Formula & Symmetry & Theory & Nearest-neighbour bond length d(Pt–Ga) [angstrom] & Nearest-neighbour bond length d(La–Pt) [angstrom] \\
\hline
La$_{2}$Pt$_{3}$Ga & Fmmm & r²SCAN & 2.47 & 3.17 \\